With r²SCAN molecular dynamics, we obtain for the recoil ejection of H from the surface of amorphous SiO2 with 2.1 OSiMe3 and 2.1 OH groups per nm² (PKA: H with 1 H–O bond to the surface, depth from topmost atom: 3.80 Å, direction: outward normal, cell: 1.45 nm², temperature: 0 K) (remark: not checked against measurements; a learned potential made the glass) a minimum recoil energy for ejection of 8.32 eV and a threshold recoil energy as a multiple of the removal energy without relaxation of 1.50.
With r²SCAN molecular dynamics, we obtain for the recoil ejection of F from the surface of aminated monoclinic HfO2(001), with 3.8 bridging NH2 and 3.8 bridging OH per nm², then modified (added HF: 0.9 per nm²) (outward normal impulse on the fluorine atom, bound to the surface via 2 hafnium neighbors and recessed 1.60 Å from the highest atom, 1.06 nm² simulation cell at 0 K) (remark: not checked against measurements; the fragment may still share charge with the slab where its flight was stopped) a minimum recoil energy for ejection of 9.80 eV and a threshold recoil energy as a multiple of the removal energy without relaxation of 1.31.
With r²SCAN molecular dynamics, we obtain for the recoil ejection of W from the surface of W(110)(2×1)-O at half-monolayer coverage, threefold-hollow sites (surface-normal outward recoil, W with 10 W-W / 2 W-O bonds to the surface, 1.14 Å below the topmost atom, lateral cell 1.13 nm², 0 K) (remark: this method missed its lab check on differences between elements' cohesive energies; the free atom's calculated spin isn't the real one's; it probably has to squeeze past another atom) a minimum recoil energy for ejection of 13.9 eV and a threshold recoil energy as a multiple of the removal energy without relaxation of 1.22.
Calculations on the recoil ejection of MoBr2 from the surface of Br-modified Mo(110) (7.2 Br nm⁻² added to the bare surface) (kick along the outward normal to the group MoBr2 as a whole with ligands that it shared with its neighbours, which has 10 Mo-Mo and 4 Br-Mo bonds to the surface and whose Mo lies 2.08 Å below the highest atom, 0.84 nm² cell at 0 K) with r²SCAN molecular dynamics (remark: this method missed its lab check on differences between elements' cohesive energies; the threshold for a recoil of one of its atoms alone could be quite different) yield a minimum recoil energy for ejection of 9.39 eV and a threshold recoil energy as a multiple of the removal energy without relaxation of 0.99.
With r²SCAN molecular dynamics, we obtain for the recoil ejection of AlCl from the surface of Cl-modified Al(100) (3.1 Cl nm⁻² added to the bare surface) (kick along the outward normal to the group fragment of 1 Al and 1 Cl as a whole, which has 1 Al-Al and 2 Al-Cl bonds to the surface and whose Al lies 1.87 Å below the highest atom, 1.27 nm² cell at 0 K) (remark: this method missed its lab check on differences between elements' cohesive energies; the threshold for a recoil of one of its atoms alone could be quite different) a minimum recoil energy for ejection of 4.88 eV and a threshold recoil energy as a multiple of the removal energy without relaxation of 1.62.
Calculations on the recoil ejection of GeO from the surface of initially bare Ge(100), with buckled dimers (p(2×2)), then modified (added O: 6.3 per nm²) (kick along the outward normal to the group GeO as a whole with ligands that it shared with its neighbours, which has 1 Ge-O and 1 O-Ge bonds to the surface and whose Ge is outermost, 1.28 nm² cell at 0 K) with r²SCAN molecular dynamics (remark: this method missed its lab check on differences between elements' cohesive energies; the threshold for a recoil of one of its atoms alone could be quite different) yield a minimum recoil energy for ejection of 6.84 eV and a threshold recoil energy as a multiple of the removal energy without relaxation of 1.19.